Simulation summary

Formula, Symmetry, System, Method, Result
ordered Mg0.25Cd0.75Se, No. 156, "neutral Mg-site vacancy (V_Mg), calculated in a cell of 32 atoms", DFT-LDA, total magnetization of the cell 0.000 μB; largest single-site spin moment (m_max) 0.000 μB
Cs2AlH4F, No. 123, -, GGA-PBEsol, calculated band gap Eg 1.84 eV